Computed values

Crystal	Space group	Method	Result
BaLaGaO₄	P2₁2₁2₁	HSE06	calculated minimum vertical gap between the valence and conduction bands 5.66 eV; calculated band-gap energy (incl. SOC) 5.64 eV
Ba2(NO3)(OH)3	P-62m	HSE06	calculated minimum vertical gap between the valence and conduction bands 4.57 eV; calculated band-gap energy (incl. SOC) 4.54 eV
Pb3CdSe4	R-3m	r²SCAN+rVV10	calculated minimum vertical gap between the valence and conduction bands 0.73 eV; calculated band-gap energy (incl. SOC) 0.33 eV
Hg2GeS4	I-4	HSE06	calculated minimum vertical gap between the valence and conduction bands 2.01 eV; calculated band-gap energy (incl. SOC) 1.99 eV; calculated min. direct gap (incl. SOC) 1.99 eV
Ac5Bi2O10Cl	C2/m	HSE06	calculated minimum vertical gap between the valence and conduction bands 4.09 eV; calculated band-gap energy (incl. SOC) 3.76 eV; calculated min. direct gap (incl. SOC) 3.95 eV
KAgNpTe₃	Cmcm	HSE06	calculated minimum vertical gap between the valence and conduction bands 1.39 eV
CdSO₄·H₂O	P2₁/c	HSE06	calculated minimum vertical gap between the valence and conduction bands 5.62 eV; calculated band-gap energy (incl. SOC) 5.62 eV
Ruddlesden–Popper Sr₃Ru₂O₇	Ccce	HSE06	calculated minimum vertical gap between the valence and conduction bands 1.00 eV